Task: estimate the r²SCAN result for the (111) face of Ti₆Ru₆OsAl in C2/m.
Answer: work function φ 3.78 eV

Q: What does r2SCAN+rVV10 give for the (110) face of Ba₃PtO in Pm-3m?
A: The work function φ is 2.47 eV.